Computed values

Task: estimate the RPBE result for the rock-salt indium(III) phosphide(001) surface in Fm-3m (13.7 Å film).
Answer: density of states N(E) averaged over approximately EF ± 0.2 eV 0.514 states/eV per atom

Task: estimate the WC result for a (001)-oriented film of indium (about 13 Å thick, with Zn for the outermost In) (remark: doubtful).
Answer: density of states N(E) averaged over approximately EF ± 0.2 eV 0.405 states/eV per atom

Task: estimate the GGA-PBEsol result for the ordered Hf0.5Ti0.5N(110) surface in P4/mmm (4.4 Å film).
Answer: density of states N(E) averaged over approximately EF ± 0.2 eV 0.520 states/eV per atom

Q: What does r2SCAN meta-GGA give for the (010) surface of WMoGeSi3 in Amm2 (9.2 Å film) (remark: doubtful)?
A: The density of states N(E) averaged over approximately EF ± 0.2 eV is 0.447 states/eV per atom.